Calculated properties

Q: What does r²SCAN+rVV10 give for C9H10N2O4 in P-1?
A: The electron density-of-states effective mass is 8.4 m₀, the conduction-band effective DOS at 300 K is 6.1e+20 cm⁻³, the gap to the next-higher conduction band is 0.10 eV, the effective mass (holes) is 8.1 m₀, the valence-band density-of-states effective mass is 9.8 m₀ and the N_v at 300 K is 7.6e+20 cm⁻³.

Q: What does DFT-r2SCAN give for rhombohedral Pr₃SiN₃Se₂ in R3̄, No. 148?
A: The electron density-of-states effective mass is 3.4 m₀, the conduction-band effective DOS at 300 K is 1.6e+20 cm⁻³, the gap to the next-higher conduction band is 0.08 eV, the effective mass (holes) is 9.5 m₀, the valence-band density-of-states effective mass is 12 m₀ and the N_v at 300 K is 1e+21 cm⁻³.

Q: What does DFT-r2SCAN give for orthorhombic KNaLi₂S₂O₈ in P2₁2₁2₁, No. 19?
A: The electron density-of-states effective mass is 0.60 m₀, the conduction-band effective DOS at 300 K is 1.2e+19 cm⁻³, the gap to the next-higher conduction band is 0.15 eV, the effective mass (holes) is 10 m₀, the valence-band density-of-states effective mass is 13 m₀ and the N_v at 300 K is 1.2e+21 cm⁻³.

Task: estimate the r²SCAN+rVV10 result for monoclinic Bi₃Ca₆P in C2/m, No. 12.
Answer: electron density-of-states effective mass 0.17 m₀, conduction-band effective DOS at 300 K 1.7e+18 cm⁻³, gap to the next-higher conduction band 0.40 eV, effective mass (holes) 2.4 m₀, valence-band density-of-states effective mass 6.1 m₀ and N_v at 300 K 3.7e+20 cm⁻³

Task: estimate the DFT-r2SCAN result for Pb2LuAl3O8 in Pn-3m.
Answer: electron density-of-states effective mass 1.6 m₀, conduction-band effective DOS at 300 K 5e+19 cm⁻³, gap to the next-higher conduction band 0.00 eV, effective mass (holes) 3.0 m₀, valence-band density-of-states effective mass 6.1 m₀ and N_v at 300 K 3.7e+20 cm⁻³

Task: estimate the r²SCAN+rVV10 result for triclinic C₂₀H₃₂O₂Si₄ in P1̄, No. 2.
Answer: electron density-of-states effective mass 9.6 m₀, conduction-band effective DOS at 300 K 7.5e+20 cm⁻³, gap to the next-higher conduction band 0.22 eV, effective mass (holes) 7.4 m₀, valence-band density-of-states effective mass 6.8 m₀ and N_v at 300 K 4.5e+20 cm⁻³

Q: What does DFT-r2SCAN give for KAuS5 in Ibam?
A: The electron density-of-states effective mass is 2.3 m₀, the conduction-band effective DOS at 300 K is 8.6e+19 cm⁻³, the gap to the next-higher conduction band is 0.12 eV, the effective mass (holes) is 2.8 m₀, the valence-band density-of-states effective mass is 2.9 m₀ and the N_v at 300 K is 1.2e+20 cm⁻³.

Q: What does DFT-r2SCAN give for trigonal GaPbSbO₆ in P3̄1c, No. 163?
A: The electron density-of-states effective mass is 0.14 m₀, the conduction-band effective DOS at 300 K is 1.3e+18 cm⁻³, the gap to the next-higher conduction band is 2.61 eV, the effective mass (holes) is 5.7 m₀, the valence-band density-of-states effective mass is 19 m₀ and the N_v at 300 K is 2.1e+21 cm⁻³.